DFT results

Crystal  Case  Method  Remark  Result
F/Si(100)-(2×1) with F-Si-Si-F dimers  etch step (*Si)2(*SiF)SiF + F2(g) → (*Si)2SiF2 + *SiF2 (F2 breaking the Si-Si dimer bond; doped with As; As in place of a subsurface Si, two bonds from the site), periodic slab with a lateral area of 1.18 nm²  r²SCAN+rVV10  not checked against measurements; a state is metallic, and so sensitive to the k-mesh; for very heavy doping, and the dopant's effect is uncertain by about 0.1 eV  reaction energy from separated reactants to product -8.42 eV
Co(0001) with 1.2 F per nm² on its terrace  etch step *CoF + *F → CoF2(g) (the Co is an adatom, and takes F from the terrace), 0.84 nm² cell  rev-vdW-DF2//r²SCAN+rVV10  not checked against measurements; the initial surface has a lower form; the product is barely a minimum  ΔE_rxn (to adsorbed products) 0.37 eV
reaction SiH2I2* → SiH2I* + I* on Si-terminated tetragonal MoSi2(112) precovered with 3.6 (Cp) per nm²  simulation cell of 1.65 nm² in the surface plane  rev-vdW-DF2  not checked against measurements; the layer rearranges into a higher form than its reference, and a lower one may exist; the search may have missed a lower arrangement of the layer  ΔEr (each adsorbed species calculated separately) 0.06 eV
*CH2CNHCH → *CH2CNHC + *H over Ni(111)  -  rev-vdW-DF2  not checked against measurements  ΔEr (each adsorbed species calculated separately) 0.08 eV
(0001) surface of β-Si3N4 covered with NH2 (6.0 nm⁻²) and NH (6.0 nm⁻²)  reaction N-Zr(NH2)2(NMe2)* + NH3 → N-Zr(NH2)3* + HNMe2 (co-reactant's ligand exchange; following N-H* + Zr(NMe2)4 → N-Zr(NMe2)3* + HNMe2 and then N-Zr(NMe2)3* + NH3 → N-Zr(NH2)(NMe2)2* + HNMe2 and then N-Zr(NH2)(NMe2)2* + NH3 → N-Zr(NH2)2(NMe2)* + HNMe2; the grafted Zr is bonded to one N, one NH and one NH2 of the surface), periodic cell with a 1.50 nm² cross section  r²SCAN+rVV10  not checked against measurements  ΔE from infinitely separated reactants to infinitely separated products 0.24 eV; reaction energy ΔE at the best site sampled, with reactants and products at infinite separation 0.18 eV; E(adsorbed products before desorption) − E(separated reactants) -0.30 eV; E_des of the gas-phase product 0.54 eV
cyclo[CCCH2CHCHCHCHCH]* + O* → cyclo[CCCH2CHCCHCHCH]* + OH* on Rh(100)  -  RPBE//rev-vdW-DF2  not checked against measurements  ΔEr (each adsorbed species calculated separately) -0.06 eV
*CHC(C)OH → *CHC(C)O + *H over Ir(100)  -  rev-vdW-DF2  not checked against measurements  ΔEr (each adsorbed species calculated separately) -0.08 eV
reaction Si2H6* → 2 SiH3* on Si-terminated PtSi(011) (axes b < a < c) precovered with 4.4 PF3 per nm²  simulation cell of 1.58 nm² in the surface plane  RPBE//rev-vdW-DF2  not checked against measurements; the layer rearranges into a lower form than its reference; an adsorbed state may be short-lived; the search may have missed a lower arrangement of the layer  ΔEr (each adsorbed species calculated separately) -0.72 eV
the reaction Ti(CH3)Cl3* + H* → TiCl3* + CH4* on Si/Ti-terminated Ti5Si3(0001)  -  rev-vdW-DF2  this method puts whole depositions too far uphill; the program warned about an electronic state  ΔEr (each adsorbed species calculated separately) -0.10 eV
bond-breaking step that turns adsorbed CHCOH into adsorbed CHCO plus hydrogen adatom on Al/Ru-terminated RuAl(110)  -  RPBE//rev-vdW-DF2  not checked against measurements  ΔEr (each adsorbed species calculated separately) -0.28 eV
noncrystalline SiO2 surface with 4.1 OH per 100 Å²  etch step (*O)3SiF + HCl(g) + NH3(g) → (*O)2SiClF + *OH + NH3(g) (HCl breaking the Si-O back bond, with NH3 as the proton's relay), attack on the 1.63 Å bond of the Si with pre-reaction bonds to F (1.58 Å) and O (1.60, 1.61, 1.63 Å), in a cell of 1.45 nm²  RPBE//r²SCAN+rVV10  not checked against measurements; one patch of a glass that a learned potential made; one site of one small amorphous model; the reference surface relaxed to a lower form; the surface is metastable, as it has a lower form  relative energy of the separated products (separated reactants = 0) -0.64 eV; energy of the separated products relative to the separated reactants for the best site found -0.76 eV; ΔE_rxn from isolated reactants to adsorbed products (before desorption) -1.12 eV; desorption energy E_des of the volatile product 0.48 eV
COOH* → CO2* + H* on D0₂₃-ZrAl3(110), Al-terminated  -  optB88-vdW//rev-vdW-DF2  not checked against measurements  ΔEr (each adsorbed species calculated separately) -0.15 eV